First-principles data

Q: What does DFT-r2SCAN give for ZnNi2MnN (P4/mmm, #123)?
A: The plasma frequency is 3.11 eV, the rms Fermi velocity is 3.02 ×10⁵ m/s, the resistivity times mean free path is 17.0 ×10⁻¹⁶ Ω m², the lowest plasma frequency is 2.85 eV, the highest plasma frequency is 3.23 eV and the resistivity times mean free path along best axis is 15.9 ×10⁻¹⁶ Ω m².

Q: What does r2SCAN+rVV10 give for PmCeCs2Se4 (P2/m, #10)?
A: The nearest neighbours (Pm–Se) is 2.96 Å, the nearest neighbours (Ce–Se) is 2.99 Å and the nearest neighbours (Cs–Se) is 3.58 Å.

Q: What does DFT-r2SCAN give for Nb2NiB3 (Fmmm)?
A: The interband ε2 (0.5 eV) is 74, the interband ε2 (0.75 eV) is 49, the interband ε2 (1 eV) is 28, the interband ε2 (1.25 eV) is 27, the interband ε2 (1.5 eV) is 21 and the interband ε2 (2 eV) is 20.

Q: What does DFT-r2SCAN give for In8Pd2Ni3 (Cmmm, #65)?
A: The mean Bader basin volume (Ni) is 15.1 Å³, the mean Bader basin volume (Pd) is 21.0 Å³ and the mean Bader basin volume (In) is 20.2 Å³.